DFT results

Calculations on the aqueous Si(OH)F2-F + OH⁻ reaction (Si-F bond broken) (3 additional explicit water molecules, 1 M etchant, associative mechanism) with ωB97M-V/SMD//B3LYP-D4 (remark: this method missed its lab check) yield a Gibbs energy barrier at 25 °C (largest rise from the reactants or any minimum reached first) of 50.0 kJ/mol and a log10 of the Eyring rate per bond in s⁻¹ (25 °C, 1 mol/L of etchant) of 4.0.
Calculations on NH3-induced Si–H bond breaking in the silicon model cluster SiH(SiH3)2–H in water (direct mechanism with no adduct intermediate, 3 additional explicit waters, etchant concentration 1 mol/L) with LC-ωPBE-D3(BJ)/SMD//B3LYP-D4 (remark: this method missed its lab check; rough, as its top isn't a saddle) yield a Gibbs energy barrier at 25 °C (largest rise from the reactants or any minimum reached first) of 162.8 kJ/mol and a log10 of the Eyring rate per bond in s⁻¹ (25 °C, 1 mol/L of etchant) of -15.7.